Relaxed structures from a DFT study of C on Si's site near the interface of nitrided SiO2 on 4H-SiC(11-20)

They can include metastable forms and reference structures, such as a clean host or a free molecule. Learned potentials proposed many of the starting structures, and made any amorphous part.

A periodic cell (C137H8N24O120Si213, charge +1, net moment 1 μB), relaxed in HSE06:
502
Lattice="10.6618 10.0772 0 -10.6618 10.0772 0 0.2082 1.0451 27.3764" pbc="T T T"
Si 2.628 10.25 0.614
Si -8.029 10.25 0.62
C -7.939 12.211 0.586
C 2.719 12.211 0.582
Si 0.95 2.886 0.652
Si -0.711 5.392 0.691
Si -4.466 7.819 0.732
Si 6.198 7.819 0.725
C -4.363 9.693 0.725
C 6.299 9.693 0.716
Si -2.652 10.484 0.746
Si 8.01 10.484 0.734
Si 0.947 12.963 0.657
Si -0.71 15.467 0.696
Si 4.591 5.288 0.8
Si 0.934 7.848 0.786
Si -4.4 12.933 0.805
Si 6.259 12.934 0.798
Si 4.587 15.364 0.8
Si 0.939 17.922 0.791
N -4.455 4.607 0.918
N 0.872 4.646 0.869
N -6.035 7.037 0.935
N 4.629 7.038 0.929
N -0.65 7.139 0.92
N -9.655 9.606 0.877
N 1.002 9.608 0.874
N -2.817 12.23 0.936
N 7.843 12.23 0.926
N -4.452 14.683 0.92
N 0.873 14.723 0.875
N -0.645 17.215 0.92
C 0.036 2.131 2.142
C -1.731 4.671 2.132
C -7.045 9.661 2.149
C 3.615 9.661 2.141
C -1.729 14.748 2.138
Si 0.072 0.242 2.184
Si -1.755 2.781 2.182
C 3.579 4.644 2.236
Si -3.501 5.287 2.21
Si 1.816 5.277 2.213
C -3.457 7.174 2.171
C 1.875 7.157 2.232
C 7.208 7.173 2.164
Si -7.015 7.754 2.227
Si -1.683 7.801 2.195
Si 3.646 7.755 2.219
C -1.703 9.703 2.174
C 8.961 9.703 2.163
Si -5.289 10.343 2.219
Si 0.071 10.319 2.187
Si 5.371 10.344 2.208
C 0.036 12.208 2.15
Si -7.082 12.824 2.216
Si 3.577 12.824 2.214
Si -1.754 12.857 2.192
C 3.578 14.721 2.238
Si -3.498 15.364 2.212
Si 1.816 15.352 2.22
C 1.877 17.233 2.24
Si -1.68 17.878 2.19
C -5.32 12.225 2.265
C 5.34 12.225 2.258
Si 0.915 2.756 3.721
Si -0.843 5.287 3.727
Si -4.365 7.801 3.744
Si 6.298 7.8 3.735
C -4.379 9.693 3.746
C 6.284 9.693 3.734
Si -7.945 10.299 3.723
Si -2.597 10.328 3.745
Si 2.714 10.298 3.717
Si 8.064 10.329 3.73
C -7.974 12.197 3.738
C 2.688 12.197 3.738
Si 0.914 12.831 3.733
Si -0.842 15.361 3.732
C 0.931 4.647 3.755
C -4.381 4.664 3.769
Si 4.494 5.277 3.768
C -6.145 7.178 3.785
C -0.832 7.187 3.761
C 4.519 7.177 3.775
Si 0.956 7.797 3.76
C -9.725 9.688 3.756
C 0.934 9.69 3.754
C -2.602 12.23 3.765
C 8.058 12.231 3.754
Si -4.392 12.846 3.773
Si 6.266 12.848 3.767
C -4.379 14.74 3.77
C 0.932 14.725 3.763
Si 4.491 15.355 3.772
C -0.83 17.263 3.758
Si 0.957 17.872 3.766
Si 0.052 0.246 5.282
C 0.044 2.136 5.271
Si -1.729 2.768 5.282
C 3.603 4.642 5.295
C -1.727 4.655 5.274
Si -3.502 5.289 5.293
Si 1.828 5.278 5.282
C -3.489 7.182 5.287
C 1.843 7.173 5.291
C 7.177 7.179 5.278
Si -7.044 7.801 5.303
Si -1.715 7.804 5.291
Si 3.62 7.799 5.292
C -7.054 9.69 5.282
C -1.723 9.691 5.29
C 3.611 9.688 5.269
C 8.942 9.691 5.273
Si -5.274 10.319 5.283
Si 0.056 10.319 5.292
Si 5.387 10.32 5.268
C -5.284 12.213 5.298
C 0.047 12.214 5.287
C 5.374 12.214 5.29
Si -7.063 12.831 5.276
Si -1.725 12.839 5.297
Si 3.594 12.831 5.278
C -1.724 14.729 5.28
C 3.6 14.722 5.3
Si -3.497 15.361 5.293
Si 1.825 15.354 5.294
C 1.841 17.253 5.304
Si -1.714 17.878 5.282
Si 0.941 2.766 6.793
C 0.94 4.648 6.817
C -4.394 4.655 6.828
Si -0.832 5.286 6.807
Si 4.498 5.278 6.821
C -6.167 7.182 6.845
C -0.823 7.176 6.821
C 4.507 7.173 6.827
Si -4.388 7.802 6.819
Si 0.954 7.795 6.82
Si 6.279 7.799 6.805
C -9.718 9.689 6.842
C -4.401 9.69 6.829
C 0.949 9.684 6.833
C 6.273 9.688 6.806
Si -7.945 10.324 6.824
Si -2.615 10.32 6.826
Si 2.723 10.318 6.815
Si 8.04 10.325 6.791
C -7.949 12.214 6.822
C -2.617 12.213 6.834
C 2.712 12.212 6.823
C 8.039 12.217 6.818
Si -4.392 12.838 6.825
Si 0.939 12.838 6.822
Si 6.261 12.844 6.816
C -4.388 14.727 6.829
C 0.942 14.733 6.835
Si -0.832 15.357 6.815
Si 4.49 15.361 6.83
C -0.824 17.253 6.817
Si 0.947 17.876 6.83
C 0.041 2.14 8.322
Si -1.735 2.775 8.341
C -1.726 4.652 8.345
Si 1.833 5.268 8.348
C -3.489 7.175 8.345
C 1.847 7.163 8.349
C 7.177 7.175 8.336
C 8.935 9.686 8.329
Si 5.39 10.324 8.336
C 5.371 12.216 8.345
Si -1.717 17.867 8.336
Si 0.016 20.424 8.326
C 3.61 4.648 8.357
Si -3.501 5.286 8.352
Si -7.056 7.808 8.379
Si -1.712 7.794 8.351
Si 3.623 7.793 8.359
C -7.098 9.699 8.394
C -1.717 9.683 8.36
C 3.618 9.684 8.358
Si -5.293 10.323 8.365
Si 0.061 10.313 8.371
C -5.282 12.216 8.357
C 0.053 12.208 8.36
Si -7.051 12.841 8.354
Si -1.724 12.831 8.366
Si 3.595 12.84 8.36
C -1.72 14.722 8.354
C 3.599 14.734 8.364
Si -3.493 15.357 8.352
Si 1.824 15.371 8.37
C 1.823 17.289 8.385
Si 8.056 10.347 9.832
Si 0.941 2.727 9.856
C 0.931 4.611 9.885
C -4.39 4.65 9.887
Si -0.836 5.265 9.881
Si 4.51 5.279 9.884
C -6.149 7.178 9.905
C -0.812 7.157 9.876
C 4.531 7.175 9.894
Si -4.37 7.794 9.88
Si 0.965 7.785 9.878
Si 6.306 7.799 9.87
C -4.386 9.683 9.881
C 0.958 9.675 9.918
C 6.303 9.688 9.873
Si -2.603 10.312 9.895
Si 2.732 10.31 9.902
Si -7.986 10.351 9.948
C -7.946 12.224 9.904
C -2.616 12.207 9.906
C 2.715 12.207 9.908
C 8.026 12.217 9.874
Si -4.388 12.841 9.885
Si 0.936 12.825 9.899
Si 6.25 12.845 9.871
C -4.377 14.734 9.894
C 0.942 14.718 9.897
Si -0.832 15.341 9.889
Si 4.498 15.36 9.892
C -0.819 17.238 9.864
Si 0.919 17.9 9.925
C -9.87 9.789 10.061
C 10.489 10.467 11.015
C -0.015 1.877 11.306
Si -1.766 2.715 11.43
C -1.723 4.605 11.42
C 3.628 4.649 11.416
Si 1.839 5.242 11.402
Si -3.505 5.268 11.423
C -3.467 7.165 11.399
C 1.864 7.152 11.39
C 7.232 7.216 11.393
Si -7.024 7.79 11.447
Si -1.683 7.784 11.409
Si 3.647 7.786 11.433
C -1.71 9.677 11.429
C 3.633 9.684 11.441
C 9.178 9.795 11.358
Si -5.26 10.318 11.407
Si 5.418 10.321 11.399
C -5.276 12.219 11.409
C 0.049 12.193 11.431
C 5.387 12.221 11.406
Si -7.058 12.84 11.442
Si 3.594 12.834 11.448
C -1.724 14.71 11.434
C 3.622 14.73 11.426
Si 1.837 15.341 11.424
Si -3.484 15.373 11.423
C 1.851 17.265 11.42
Si -1.624 17.901 11.39
C -7.064 9.688 11.457
Si 0.068 10.294 11.469
Si -1.734 12.812 11.454
C 0.918 4.537 12.913
Si -0.811 5.251 12.931
C -0.753 7.14 12.929
Si 1.012 7.766 12.943
Si 6.355 7.796 12.947
C -4.355 9.679 12.937
C 6.373 9.692 12.904
Si -0.805 15.349 12.941
C -0.746 17.246 12.929
Si 0.881 2.607 12.956
Si 4.497 5.28 12.971
C -6.09 7.157 13.002
C 4.585 7.162 12.988
Si -4.323 7.782 12.956
Si -7.91 10.32 13.022
Si -2.574 10.284 12.995
Si 2.728 10.318 12.989
Si 8.158 10.329 12.965
C -7.993 12.189 13.006
C -2.635 12.192 13.027
C 2.678 12.202 13.027
C 8.03 12.21 13.015
Si -4.401 12.842 12.959
Si 0.9 12.778 12.996
Si 6.254 12.839 12.96
C -4.38 14.736 12.992
C 0.942 14.686 12.964
C 6.276 14.725 13.001
Si 4.49 15.35 12.984
Si 1.03 17.82 13.01
C 0.971 9.656 13.067
C 1.117 19.637 13.399
N -3.315 7.123 14.246
N 2.036 7.055 14.181
N -5.439 12.206 14.223
N 5.244 12.191 14.231
N 2.062 17.119 14.24
N -3.314 17.206 14.243
N -0.091 1.96 14.274
N 3.498 4.599 14.268
N -1.631 9.556 14.32
N 9.044 9.565 14.294
Si 5.401 10.433 14.341
N -0.08 12.062 14.301
N 3.512 14.666 14.293
Si 1.886 5.321 14.356
Si -3.409 5.37 14.449
Si -1.704 7.796 14.405
Si 3.605 7.791 14.447
C 3.695 9.659 14.443
Si -5.278 10.448 14.365
Si -7.016 12.933 14.446
Si 1.904 15.399 14.405
Si -3.408 15.45 14.446
Si -1.707 17.878 14.4
Si -1.658 2.76 14.507
C -1.652 4.653 14.523
Si -7.039 7.789 14.479
C -6.962 9.661 14.496
Si -1.656 12.833 14.518
Si 3.663 12.919 14.457
C -1.652 14.74 14.526
Si -0.048 10.312 14.555
Si -0.056 20.384 14.64
H -7.47 10.018 15.4
H 3.213 10.021 15.361
O -4.274 10.134 15.574
O 6.384 10.091 15.564
O 0.924 5.124 15.67
O -0.995 7.094 15.711
O 0.925 15.197 15.71
O -0.986 17.183 15.702
O -4.186 4.94 15.794
H -2.231 12.346 15.789
H 8.438 12.318 15.769
O -4.198 15.011 15.782
Si -0.666 5.488 15.891
O -6.447 7.294 15.901
O 4.163 7.296 15.884
Si -0.667 15.571 15.897
O -7.518 12.585 15.967
O 3.167 12.578 15.983
O 0.451 9.893 16.074
O 0.352 20.017 16.182
O 4.152 4.659 17.086
O 4.168 14.738 17.101
Si -4.254 10.012 17.158
Si 6.393 9.995 17.152
Si -4.933 15.117 17.201
Si 5.745 15.114 17.216
O -1.09 5.061 17.388
Si -6.014 7.583 17.429
Si 4.619 7.582 17.406
Si -7.329 13.38 17.389
Si 3.347 13.382 17.4
O -1.118 15.161 17.391
O -5.513 9.108 17.595
O 5.118 9.107 17.575
O -2.882 9.336 17.597
O 7.755 9.311 17.62
O 5.82 6.552 17.74
Si 0.542 9.972 17.712
O -4.824 6.544 17.774
O -4.251 11.483 17.767
O 6.404 11.472 17.751
Si 0.497 20.051 17.809
O 1.896 3.547 18.052
O 0.416 11.522 18.109
O 1.916 13.643 18.068
O 0.371 1.435 18.233
O -4.262 14.069 18.219
O 6.419 14.053 18.218
O -8.734 9.419 18.31
O 1.957 9.426 18.271
O 3.412 7.327 18.443
O 3.422 17.415 18.445
O -6.44 12.57 18.479
O 4.229 12.568 18.492
O -0.581 9.164 18.565
O -0.613 19.209 18.637
Si -4.835 12.64 18.699
Si 5.834 12.627 18.695
Si 0.951 2.686 19.046
Si -0.78 5.049 18.975
Si -2.129 9.299 19.018
Si 0.947 12.743 19.002
Si -0.793 15.104 18.973
Si 8.491 9.269 19.052
O 0.439 6.067 19.309
Si 2.75 8.496 19.34
O 0.434 16.108 19.32
O -0.33 3.575 19.447
Si -7.918 8.485 19.356
O -0.351 13.612 19.398
O -2.765 8.047 19.809
O -2.806 18.09 19.834
O -2.044 5.522 19.874
O -2.395 10.609 19.941
O -2.049 15.569 19.889
O 8.234 10.582 19.966
O -6.712 9.282 20.068
O 3.964 9.278 20.058
O -4.361 12.414 20.207
O 6.299 12.405 20.206
O -8.831 12.308 20.312
O 1.785 12.258 20.289
O 1.795 7.903 20.505
O 1.797 17.948 20.514
Si 0.662 6.79 20.745
Si 0.655 16.842 20.75
Si -2.227 6.876 20.766
Si -2.237 16.922 20.78
Si -3.461 11.296 20.957
Si 7.185 11.293 20.977
O -0.759 7.403 21.233
O -0.768 17.459 21.23
O -4.517 10.156 21.441
Si -6.096 9.779 21.472
Si 4.547 9.771 21.477
O 6.121 10.171 21.479
O -6.912 11.118 21.815
O 3.706 11.095 21.814
Si -8.291 11.933 21.769
Si 2.33 11.914 21.755
O 1.025 5.707 21.896
O 1.02 15.768 21.907
O -3.195 6.624 22.023
O -3.195 16.673 22.044
O -2.624 12.052 22.119
O 8.037 12.061 22.12
O -6.349 8.604 22.549
O 4.302 8.586 22.547
O -9.466 11.071 22.487
O 1.156 11.063 22.487
O 2.663 13.232 22.64
O -0.989 4.126 22.665
O -7.965 13.245 22.659
O -0.999 14.194 22.665
O 6.996 14.31 22.95
Si -2.347 3.289 23.047
O -3.677 14.29 22.973
Si -2.352 13.353 23.053
Si 0.179 5.16 23.169
Si 0.17 15.223 23.177
Si -3.82 5.812 23.292
Si -3.828 15.87 23.312
O -5.353 6.326 23.558
O 5.302 6.314 23.57
Si -5.721 7.898 23.852
Si 4.935 7.889 23.853
O -0.47 6.372 23.989
O -0.479 16.436 23.995
O -4.268 8.541 24.08
O 6.388 8.534 24.075
Si 1.017 10.85 24.082
Si -9.636 10.862 24.081
Si 2.327 3.401 24.212
O 1.211 4.547 24.239
Si 2.32 13.466 24.203
O 1.2 14.607 24.246
O 10.137 10.741 24.443
O -8.761 9.603 24.547
O 1.902 9.593 24.535
O -0.527 10.726 24.466
O -2.089 12.856 24.576
O 8.566 12.864 24.571
O -2.962 5.998 24.663
O -2.971 16.064 24.681
O 1.655 12.136 24.83
O -9.01 12.15 24.834
O -3.102 10.523 25.047
O 7.564 10.52 25.026
Si -1.558 6.667 25.123
O -6.66 8.239 25.14
O 4 8.234 25.142
O -1.776 8.264 25.071
O -7.062 13.835 25.12
O 3.594 13.831 25.109
Si -1.565 16.737 25.129
O -1.778 18.335 25.062
Si -3.23 8.935 25.221
Si 7.431 8.934 25.21
Si -1.772 11.412 25.213
Si 8.889 11.416 25.197
Si -7.815 9.184 25.784
Si 2.842 9.18 25.779
O -1.122 6.133 26.59
O -3.755 8.404 26.647
O 6.909 8.408 26.639
O -7.273 10.496 26.637
O 3.382 10.494 26.631
Si -6.617 14.076 26.645
Si 4.039 14.076 26.637
O -1.124 16.21 26.596
H 0.422 3.622 26.79
O 1.882 8.38 26.808
O -1.5 11.412 26.8
O 9.159 11.41 26.785
O 5.589 13.556 26.85
H 0.413 13.701 26.799
O 1.892 18.456 26.814
O 4.115 5.623 26.872
O -5.069 13.554 26.857
O 4.11 15.7 26.871
H -4.693 11.084 27.21
H 5.969 11.081 27.201

A periodic cell (C137H8N24O120Si213), relaxed in HSE06:
502
Lattice="10.6618 10.0772 0 -10.6618 10.0772 0 0.2082 1.0451 27.3764" pbc="T T T"
Si -8.031 10.245 0.623
Si 2.632 10.246 0.62
C -7.941 12.206 0.585
C 2.722 12.207 0.586
Si 0.948 2.88 0.661
Si -0.712 5.387 0.696
Si -4.465 7.816 0.732
Si 6.198 7.814 0.732
C -4.362 9.689 0.724
C 6.302 9.689 0.722
Si -2.651 10.482 0.743
Si 8.013 10.482 0.745
Si 0.949 12.959 0.661
Si -0.711 15.464 0.697
Si 4.588 5.282 0.801
Si 0.938 7.842 0.791
Si -4.402 12.928 0.806
Si 6.261 12.93 0.806
Si 4.588 15.36 0.804
Si 0.938 17.919 0.795
N -4.453 4.603 0.921
N 0.872 4.641 0.873
N -6.034 7.034 0.933
N 4.629 7.033 0.929
N -0.647 7.134 0.92
N -9.656 9.603 0.883
N 1.005 9.603 0.875
N -2.817 12.227 0.935
N 7.845 12.228 0.935
N -4.453 14.679 0.92
N 0.873 14.72 0.875
N -0.647 17.211 0.921
C -1.729 4.667 2.137
C -7.045 9.657 2.148
C 3.618 9.656 2.144
C -1.729 14.744 2.137
Si 0.074 0.237 2.197
C 0.038 2.126 2.152
Si -1.754 2.776 2.194
C 3.579 4.639 2.237
Si -3.499 5.283 2.216
Si 1.816 5.271 2.22
C -3.455 7.17 2.169
C 1.877 7.151 2.236
C 7.208 7.169 2.168
Si 3.648 7.749 2.225
Si -7.014 7.75 2.229
Si -1.68 7.797 2.197
C -1.7 9.7 2.17
C 8.963 9.699 2.171
Si -5.288 10.339 2.221
Si 0.074 10.315 2.19
Si 5.375 10.339 2.218
C 0.038 12.204 2.151
Si -7.083 12.819 2.219
Si 3.579 12.82 2.22
Si -1.754 12.853 2.194
C 3.579 14.717 2.24
Si 1.816 15.349 2.223
Si -3.499 15.359 2.215
C 1.877 17.229 2.24
Si -1.679 17.874 2.197
C -5.32 12.221 2.265
C 5.342 12.221 2.265
Si 0.915 2.75 3.736
Si -0.841 5.282 3.736
Si -4.363 7.797 3.746
Si 6.3 7.796 3.744
C -4.377 9.69 3.745
C 6.287 9.689 3.742
Si -7.945 10.294 3.729
Si -2.595 10.324 3.747
Si 2.718 10.294 3.724
Si 8.069 10.325 3.746
C -7.972 12.193 3.741
C 2.69 12.193 3.742
Si 0.916 12.828 3.737
Si -0.841 15.359 3.737
C 0.932 4.643 3.762
C -4.379 4.66 3.773
Si 4.494 5.272 3.774
C -6.143 7.175 3.784
C -0.83 7.183 3.763
C 4.52 7.173 3.779
Si 0.958 7.792 3.767
C -9.725 9.686 3.768
C 0.937 9.685 3.756
C -2.601 12.226 3.765
C 8.061 12.227 3.764
Si -4.393 12.842 3.777
Si 6.27 12.844 3.776
C -4.378 14.736 3.772
C 0.933 14.721 3.764
Si 4.493 15.351 3.777
C -0.83 17.26 3.763
Si 0.957 17.87 3.772
Si 0.057 0.24 5.311
C 0.047 2.132 5.287
Si -1.725 2.761 5.298
C 3.603 4.638 5.299
C -1.724 4.651 5.281
Si -3.498 5.284 5.3
Si 1.827 5.271 5.295
C -3.486 7.178 5.287
C 1.845 7.168 5.296
C 7.178 7.176 5.283
Si -7.043 7.798 5.305
Si -1.712 7.799 5.296
Si 3.622 7.795 5.3
C -7.053 9.687 5.282
C -1.719 9.688 5.289
C 3.615 9.684 5.274
C 8.945 9.688 5.287
Si -5.273 10.316 5.286
Si 0.06 10.315 5.297
Si 5.394 10.316 5.281
C -5.284 12.21 5.299
C 0.049 12.21 5.288
C 5.378 12.21 5.298
Si -7.065 12.826 5.285
Si -1.724 12.837 5.3
Si 3.598 12.828 5.285
C -1.723 14.727 5.282
C 3.602 14.718 5.301
Si -3.497 15.359 5.299
Si 1.826 15.352 5.297
C 1.842 17.25 5.304
Si -1.711 17.877 5.294
Si 0.938 2.754 6.823
C 0.941 4.641 6.829
C -4.39 4.65 6.832
Si -0.83 5.279 6.82
Si 4.497 5.275 6.83
C -6.161 7.176 6.84
C -0.821 7.172 6.825
C 4.508 7.171 6.833
Si -4.384 7.799 6.821
Si 0.955 7.791 6.829
Si 6.283 7.798 6.816
C -4.395 9.687 6.826
C 0.953 9.681 6.836
C 6.28 9.686 6.817
Si -7.948 10.318 6.831
Si -2.612 10.318 6.828
Si 2.728 10.315 6.823
Si 8.054 10.32 6.822
C -7.948 12.21 6.828
C -2.616 12.212 6.835
C 2.716 12.209 6.827
C 8.045 12.214 6.832
Si -4.393 12.836 6.83
Si 0.941 12.836 6.825
Si 6.268 12.839 6.827
C -4.388 14.725 6.832
C 0.943 14.727 6.834
Si -0.83 15.358 6.821
Si 4.495 15.356 6.833
C -0.823 17.251 6.825
Si 0.949 17.879 6.836
C -9.72 9.689 6.869
C -3.486 7.173 8.346
C 7.178 7.174 8.344
C 0.045 2.132 8.354
Si -1.726 2.761 8.364
C -1.723 4.646 8.354
C 3.609 4.645 8.364
Si -3.495 5.281 8.359
Si 1.829 5.259 8.366
C 1.845 7.16 8.358
Si -7.052 7.804 8.374
Si -1.711 7.792 8.356
Si 3.622 7.794 8.367
C -7.082 9.691 8.382
C -1.714 9.682 8.361
C 3.623 9.685 8.364
C 8.944 9.684 8.352
Si -5.289 10.32 8.363
Si 0.061 10.314 8.374
Si 5.405 10.321 8.355
C -5.283 12.214 8.359
C 0.052 12.207 8.36
C 5.379 12.214 8.355
Si -7.058 12.834 8.367
Si -1.724 12.834 8.369
Si 3.603 12.838 8.366
C -1.721 14.723 8.357
C 3.603 14.73 8.364
Si -3.493 15.359 8.359
Si 1.827 15.368 8.37
C 1.831 17.277 8.374
Si -1.711 17.874 8.354
Si 0.042 20.402 8.419
Si 0.924 2.696 9.91
C -4.384 4.647 9.891
C 0.932 4.604 9.903
Si -0.833 5.259 9.895
Si 4.507 5.283 9.89
C -6.144 7.176 9.9
C -0.815 7.159 9.884
C 4.527 7.18 9.899
Si -4.369 7.795 9.881
Si 0.961 7.788 9.886
Si 6.305 7.807 9.878
C -4.38 9.684 9.877
C 0.954 9.679 9.921
C 6.319 9.692 9.886
Si -7.978 10.324 9.941
Si -2.604 10.315 9.896
Si 2.73 10.313 9.905
Si 8.112 10.328 9.902
C -7.947 12.211 9.91
C -2.617 12.21 9.906
C 2.713 12.209 9.91
C 8.044 12.212 9.897
Si -4.391 12.843 9.887
Si 0.935 12.828 9.899
Si 6.27 12.838 9.883
C -4.38 14.735 9.896
C 0.939 14.716 9.893
Si -0.833 15.352 9.895
Si 4.504 15.358 9.892
C -0.816 17.245 9.88
Si 0.938 17.907 9.916
C -9.817 9.755 10.087
C 0.041 1.913 11.422
Si -1.724 2.69 11.45
C -1.719 4.603 11.434
C 3.626 4.657 11.421
Si -3.498 5.268 11.426
Si 1.836 5.252 11.414
C -3.472 7.169 11.405
C 1.86 7.164 11.399
C 7.214 7.211 11.401
Si -7.025 7.798 11.437
Si -1.689 7.791 11.414
Si 3.642 7.795 11.437
C -7.041 9.693 11.437
C -1.718 9.685 11.434
C 3.627 9.694 11.445
C 9.152 9.765 11.425
Si -5.261 10.323 11.401
Si 5.418 10.324 11.4
C -5.278 12.225 11.411
C 0.044 12.202 11.432
C 5.386 12.224 11.411
Si -7.065 12.845 11.444
Si 3.597 12.84 11.448
C -1.731 14.716 11.435
C 3.623 14.732 11.424
Si 1.837 15.343 11.415
Si -3.493 15.377 11.427
C 1.859 17.245 11.393
Si -1.648 17.914 11.411
C 0.046 20.386 11.442
Si 0.06 10.304 11.47
Si -1.739 12.821 11.454
C 0.925 4.585 12.939
Si -0.812 5.267 12.938
C -0.762 7.158 12.937
C -4.369 9.689 12.939
C 6.343 9.697 12.918
Si -7.995 10.347 12.929
Si -0.811 15.362 12.939
C -0.763 17.247 12.935
Si 0.984 17.896 12.906
C 0.866 19.821 12.863
Si 0.882 2.663 12.965
Si 4.49 5.289 12.977
C -6.106 7.174 13.004
C 4.574 7.171 12.995
Si -4.337 7.792 12.958
Si 1.005 7.78 12.95
Si 6.342 7.803 12.952
Si -2.59 10.295 12.999
Si 2.717 10.335 12.989
Si 8.134 10.309 12.974
C -7.993 12.223 13.01
C -2.641 12.201 13.028
C 2.669 12.221 13.026
C 8.024 12.204 13.029
Si -4.408 12.848 12.963
Si 0.894 12.797 12.996
Si 6.256 12.847 12.962
C -4.386 14.742 12.998
C 0.933 14.702 12.957
C 6.27 14.736 13
Si 4.484 15.369 12.98
C 0.961 9.671 13.067
N 2.028 7.086 14.2
N -5.444 12.216 14.23
N 5.224 12.219 14.232
N -3.324 17.216 14.248
N 1.995 17.218 14.192
N -0.089 2.003 14.298
N 3.494 4.619 14.281
N -3.328 7.134 14.251
N -1.645 9.573 14.33
N 9.021 9.574 14.326
Si -5.347 10.454 14.336
Si 5.373 10.459 14.337
N -0.086 12.078 14.303
N 3.485 14.715 14.289
Si -3.414 5.379 14.443
Si 1.883 5.35 14.371
Si -7.093 7.839 14.448
Si -1.716 7.81 14.41
C -7.069 9.7 14.425
C 3.675 9.68 14.449
Si -7.022 12.947 14.442
Si 3.645 12.959 14.45
Si -3.411 15.462 14.444
Si 1.877 15.473 14.375
Si -1.715 17.894 14.409
Si -1.664 2.768 14.517
C -1.659 4.668 14.527
Si 3.598 7.813 14.451
Si -1.664 12.845 14.517
C -1.655 14.749 14.527
Si -0.063 20.411 14.489
Si -0.059 10.327 14.55
H -7.563 10.054 15.337
H 3.184 10.042 15.362
O -4.382 10.09 15.569
O 6.351 10.12 15.564
O 0.92 5.152 15.689
O -1.009 7.11 15.72
O 0.925 15.261 15.699
O -1.017 17.194 15.722
O -4.201 4.937 15.783
H -2.24 12.354 15.786
H 8.424 12.35 15.786
O -4.192 15.024 15.788
Si -0.674 5.503 15.89
O 4.17 7.32 15.887
O -6.522 7.358 15.891
Si -0.675 15.59 15.893
O -7.517 12.607 15.973
O 3.154 12.61 15.979
O 0.48 19.977 16.004
O 0.442 9.912 16.073
O 4.159 4.683 17.096
Si -4.301 10.013 17.15
Si 6.373 10.021 17.146
O 4.151 14.766 17.101
Si -4.925 15.135 17.203
Si 5.731 15.135 17.199
O -1.106 5.073 17.387
Si -6.049 7.601 17.413
Si 4.623 7.597 17.408
Si -7.323 13.403 17.388
Si 3.335 13.406 17.396
O -1.106 15.153 17.389
O -5.554 9.123 17.63
O 5.11 9.125 17.593
O -2.926 9.332 17.584
O 7.739 9.335 17.589
Si 0.546 20.048 17.647
O -4.839 6.576 17.724
O 5.827 6.571 17.745
Si 0.526 9.975 17.707
O -4.259 11.495 17.739
O 6.393 11.495 17.751
O 0.444 1.442 18.069
O 1.915 3.582 18.075
O 0.409 11.519 18.131
O 1.902 13.652 18.069
O -8.719 9.399 18.23
O -4.255 14.082 18.219
O 6.402 14.087 18.22
O 1.934 9.415 18.271
O 3.416 7.331 18.445
O -0.61 9.161 18.54
O -6.438 12.586 18.479
O 4.22 12.598 18.493
O 3.42 17.399 18.463
O -0.597 19.258 18.497
Si -4.832 12.649 18.682
Si 5.828 12.655 18.69
Si 0.951 2.656 18.987
Si -0.785 5.013 18.967
Si -2.157 9.283 18.995
Si 8.527 9.299 18.987
Si 0.945 12.747 19.009
Si -0.788 15.107 18.97
O 0.442 6.014 19.323
Si -7.932 8.497 19.327
Si 2.736 8.492 19.335
O 0.437 16.113 19.319
O -0.352 3.516 19.391
O -0.351 13.618 19.413
O -2.769 8.015 19.783
O -2.745 18.114 19.786
O -2.041 5.486 19.884
O -2.416 10.583 19.936
O 8.268 10.6 19.928
O -2.045 15.58 19.884
O -6.746 9.309 20.06
O 3.936 9.289 20.059
O -4.357 12.414 20.189
O 6.315 12.421 20.194
O -8.878 12.241 20.279
O 1.794 12.27 20.293
O 1.785 7.884 20.496
O 1.774 17.981 20.491
Si 0.659 6.766 20.742
Si 0.659 16.854 20.744
Si -2.229 6.853 20.752
Si -2.226 16.946 20.756
Si -3.47 11.293 20.946
Si 7.206 11.296 20.941
O -0.763 7.384 21.22
O -0.76 17.467 21.234
O -4.54 10.168 21.438
O 6.138 10.166 21.425
Si -6.12 9.786 21.464
Si 4.558 9.784 21.459
Si -8.33 11.917 21.749
O -6.94 11.119 21.824
O 3.736 11.119 21.806
Si 2.349 11.922 21.754
O 1.03 5.704 21.91
O 1.033 15.785 21.905
O -3.197 6.616 22.014
O -3.2 16.707 22.013
O -2.625 12.058 22.1
O 8.044 12.055 22.104
O -6.355 8.601 22.536
O 4.316 8.609 22.539
O -9.495 11.054 22.483
O 1.182 11.058 22.484
O -8.014 13.241 22.632
O 2.672 13.238 22.643
O -0.987 4.12 22.663
O -0.985 14.197 22.658
O -3.661 14.312 22.937
O 6.997 14.305 22.944
Si -2.347 3.281 23.037
Si -2.347 13.36 23.032
Si 0.177 5.155 23.177
Si 0.18 15.233 23.171
Si -3.821 5.807 23.285
Si -3.819 15.89 23.282
O -5.354 6.325 23.547
O 5.309 6.327 23.547
Si -5.726 7.898 23.841
Si 4.94 7.9 23.843
O -0.475 6.366 23.993
O -0.472 16.442 23.992
O -4.274 8.54 24.073
O 6.393 8.54 24.076
Si -9.645 10.85 24.078
Si 1.021 10.854 24.079
Si 2.32 3.393 24.2
O 1.206 4.541 24.249
Si 2.325 13.471 24.204
O 1.209 14.617 24.241
O -0.529 10.739 24.448
O -8.767 9.594 24.543
O 1.895 9.595 24.544
O 10.131 10.734 24.453
O -2.1 12.859 24.557
O 8.563 12.857 24.562
O -2.967 5.996 24.658
O -2.964 16.074 24.655
O -9.011 12.139 24.823
O 1.653 12.142 24.827
O -3.103 10.521 25.03
O 7.559 10.521 25.037
Si -1.564 6.664 25.126
O -6.665 8.237 25.13
O 3.998 8.238 25.13
O -1.781 8.261 25.065
O -7.065 13.824 25.109
O 3.598 13.829 25.114
Si -1.56 16.74 25.125
O -1.776 18.338 25.065
Si -3.235 8.935 25.215
Si 7.432 8.934 25.217
Si -1.777 11.417 25.2
Si 8.886 11.416 25.205
Si -7.82 9.18 25.782
Si 2.843 9.18 25.781
O -1.128 6.133 26.593
O -3.759 8.408 26.64
O 6.907 8.403 26.642
O -7.279 10.493 26.634
O 3.385 10.493 26.632
Si -6.621 14.07 26.64
Si 4.042 14.072 26.644
O -1.125 16.209 26.592
H 0.417 3.617 26.801
O 1.889 8.375 26.811
O -1.508 11.415 26.787
O 9.158 11.415 26.791
H 0.418 13.696 26.801
O 1.888 18.453 26.814
O 4.113 5.617 26.869
O -5.071 13.55 26.854
O 5.592 13.552 26.855
O 4.113 15.697 26.872
H -4.693 11.08 27.211
H 5.972 11.079 27.208
